## 3C-SiC [F-43m], Pb on C's site, charge +3, 3 unpaired electrons, no free-carrier scattering, 1e20 defects/cm³
r²SCAN + T-matrix and Boltzmann transport results
remark: this method missed its lab check on dopants that give free carriers; the defect's scattering is probably a little low; leaves out scattering by the defect's spin or reorientation
lattice thermal conductivity at 300 K with defect scattering from force-constant changes only: 256 W m⁻¹ K⁻¹